Computed values

Crystal & Symmetry & Case & Functional & Theoretical VBM–CBM gap [eV] & measured \\
\hline
GaInS$_2$ & #187 & - & GW (G₀W₀@PBE) & 1.89 & - \\
InAlN2 & Cm & +3.6% uniaxial strain along [010], other dimensions held & HSE06@PBE & 2.09 & Al0.5In0.5N (alloy, wurtzite, P63mc): optical gap 2.56 eV (film, sputtered on sapphire, degenerate n-type 10^20-10^21 cm-3, Burstein-Moss shifted) \\
BaMgNa$_2$O$_8$P$_2$ & #147 & -1.5% biaxial strain in the (0001) plane & rSCAN & 5.88 & - \\
Al$_4$S$_2$SeTe & #156 & +1.5% biaxial strain in the (0001) plane & PBE & 0.71 & - \\